Computed values

formula & symmetry & case & theory & remark & result \\
\hline
wurtz-stannite CdLi$_{2}$S$_{4}$Sn & - & point defect V$_{Sn}$, defect formation energy minimized over growth conditions & r²SCAN with HSE06 band edges & further charges may be stable & formation energy with the Fermi level at midgap 2.30 eV \\
GeS$_{2}$(110) slab & I$\bar{4}$2d & outermost layer a half-occupied layer of Ge, subsurface S, from the bulk band edges & DFT (r2SCAN) & - & EA 3.72 eV \\
La6P5 & C2/m & (131) surface, ending in La6P5 over La6P5 & r²SCAN+rVV10 & - & perpendicular relaxation of the outermost phosphorus atoms away from the slab's central plane 0.00 Å \\
BaO$_{5}$Si$_{2}$ & Pnma & point defect F$_{O}$, on the 8d position, fractional coordinates 0.09, 0.04, 0.76 & hybrid DFT (HSE06) & - & (+1/-1) CTL above the VBM 5.08 eV; (+1/-1) CTL below the CBM 1.52 eV \\
Zr$_{x}$Si$_{1-x}$O$_{2}$ (x = 0.975) & P2$_{1}$/c & randomly mixed alloy & hybrid DFT (HSE06) & - & computed band gap 5.25 eV \\
CaO$_{6}$TeTi & P312 & point defect Ca$_{Ti}$ & r²SCAN with HSE06 band edges & further charges may be stable & (-1/-2) CTL above the VBM 2.25 eV; (-1/-2) CTL below the CBM 2.05 eV \\
O$_{11}$Sr$_{4}$Ti$_{4}$(011) slab & Amm2 & outermost layer a half-occupied layer of O, subsurface a half-occupied layer of O and Sr$_{2}$Ti$_{2}$O$_{2}$ & DFT (r2SCAN) & - & surface energy averaged over both terminations 1.21 J/m2; mean tensile surface stress τ (in-plane average) 0.5 N/m \\
BaRuCrAs$_{2}$ & I4/mmm & randomly mixed alloy & DFT (r2SCAN) & - & mean absolute spin magnetic moment within Cr atomic spheres 3.12 Bohr magnetons; mean absolute spin magnetic moment within Ru atomic spheres 0.16 Bohr magnetons \\